First-principles data

Compound	Symmetry	System	Functional	Remark	Result
In4GaAlSb6	Pm, no. 6	-	r²SCAN	-	calculated largest spacing between adjacent energy levels near the Fermi level 0.204 eV; calculated energy separation between the highest filled and lowest empty states 0.204 eV
InGa3S4	P3m1	Cl substituting for S (site 3 of 4), 1 in 16	HSE	-	calculated energy separation between the highest filled and lowest empty states 0.000 eV
In2GaAl2N5	R3m, no. 160	point defect Mg_{In} (site 2 of 2), on 1 of 6 sublattice sites	MACE-MPA-0 (machine-learned potential)	-	substitution energy -1.05 eV
PtSn4	Ccce	(001) surface, 6.4 Å film	GGA-PBEsol	-	surface formation energy 0.77 J m⁻²
HfTaNbC3	I4mm, no. 107	(110) slab, film 6.7 angstroms in thickness	GGA-PBEsol	-	calculated electronic band gap 0.00 eV
SnSi3C2Ge2	R3m, no. 160	point defect Ga_{Sn}, on 1 of 4 sublattice sites	GGA-PBEsol	-	D(E) averaged from about 0.4 eV below to about 0.4 eV above E_F 0.137 states/eV per atom
orthorhombic SiS2	-	point defect Al_{Si}, on 1 of 16 sublattice sites	LDA	doubtful	total magnetization of the cell 0.057 μ_B; highest spin moment of any atom 0.009 μ_B
Ta3Nb2C5	C2/m, no. 12	-	r²SCAN	-	D(E) averaged from about 0.4 eV below to about 0.4 eV above E_F 0.313 states/eV per atom
WMo2	P-3m1, no. 164	(10-10) slab, film 7.7 angstroms in thickness	r²SCAN	-	calculated electronic band gap 0.00 eV
Hf2ZrSe4S2	-	nanosheet	r²SCAN	-	mean 2D Young's modulus 74.52 N/m
Sc4AlN5	C2/m, no. 12	point defect N_{i}^0, 30 atoms per supercell, pure elements as reference	GGA-PBEsol	-	formation energy 2.89 eV
BaSrTi2O6	R3m, no. 160	-	rigid-ion Morse (force field)	doubtful	atomic volume 12.5 Å3/atom
GeSiO4	Cc, no. 9	(010) slab, film 4.4 angstroms in thickness	HSE06@PBE	-	calculated electronic band gap 6.08 eV
CeNi2SiGe	I4mm	-	GGA-PBE	-	K_0 125 GPa
LiRuGa2	Fm-3m	(110) surface, 6.4 Å film	GGA-PBE	-	⟨d_NN⟩ 2.589 Å; height difference between the highest and lowest nuclei in the film 4.612 Å; minimum nearest-neighbour distance 2.544 Å
zinc-blende SiGe	F-43m	-	PBE+D2	-	atomic volume 20.9 Å3/atom
CrOCl	Pmmn	sheet, 1 layer	r2SCAN+rVV10	-	net magnetization 1.00 μB per atom
Mg2SnO4	Pbam, no. 55	(010) slab, film 4.9 angstroms in thickness	PBE0@PBE	-	calculated electronic band gap 5.36 eV
Ti3TaNb2C6	P2/m, no. 10	-	PET-OMAD-S (machine-learned potential)	-	polycrystalline shear wave velocity 4.522 km/s; Debye temperature from elastic wave velocities 683.1 K
LiCuHgI4	P222, no. 16	-	GGA-PBE	doubtful	hole conductivity effective mass (directional harmonic mean) 0.740 m₀
AlB2As2P	P3m1	neutral B-on-Al antisite (site 2 of 2), 48-atom cell	GGA-PBEsol	-	avg. 1NN radial relaxation around the defect (+ outward, − inward) -0.247 Å; max. displacement of host atoms 0.272 Å
WMoS3Te	P3m1, no. 156	point defect Nb_{W}, -1.5% biaxial strain in the (0001) plane (indexed on the ordered cell), 1 in 4	HSEsol	doubtful	total magnetization of the cell 0.500 μ_B; highest spin moment of any atom 0.087 μ_B
CdI2-type PtSe2	-	nanosheet, 2-layer stack	PBE+D3(BJ)	-	electron affinity 4.60 eV
L12 YAl3	-	point defect Ca_{Y}, Ca doping level: 25%	r²SCAN	-	a 4.250 Å; average distance from the impurity site to the 12 nearest atoms 3.011 Å; change in average atomic volume 0.585 %
GaNbS2Se2	Pm, no. 6	point defect V_{S}^0 (2-fold site), 24 atoms per supercell, pure elements as reference	RPBE	doubtful: it includes the strain energy of another functional's geometry	formation energy 0.46 eV
Mg3Ag13	P4mm	-	GGA-PBEsol	-	a 4.064 Å; lattice parameter c 16.31 Å
HfTiO4	P21, no. 4	point defect V_{O}^0 (site 3 of 4), 24 atoms per supercell, pure elements as reference	MACE-MPA-0 (machine-learned potential)	-	formation energy 4.93 eV
WGeSi	Cm, no. 8	point defect Bi_{Si} (next to 5 Ge and 5 W), on 1 of 12 sublattice sites	r²SCAN	-	a 8.716 Å; length of lattice vector b 3.294 Å; lattice parameter c 12.78 Å; average distance from the impurity site to the 10 nearest atoms 2.802 Å; change in average atomic volume 2.799 %
PtSeTe	P3m1, no. 156	point defect Pt_{Se}^0, 27 atoms per supercell	GGA-PBEsol	-	avg. 1NN radial relaxation around the defect (+ outward, − inward) -0.025 Å; max. displacement of host atoms 0.164 Å
HfSnS2Se2	P3m1, no. 156	point defect Sn_{Se}^0 (next to 3 Sn), 24 atoms per supercell, pure elements as reference	PET-OMat-S (machine-learned potential)	doubtful: it includes the strain energy of another functional's geometry	formation energy 1.26 eV
NbMo2CN2	P3m1, no. 156	(11-20) slab, film 7.3 angstroms in thickness	r²SCAN	doubtful: it includes the strain energy of another functional's geometry	surface formation energy 2.80 J m⁻²
Hg2SiO4	Fddd, no. 70	nanosheet, 1-layer-thick film	PBE+D3(BJ)	-	calculated direct band gap 2.901 eV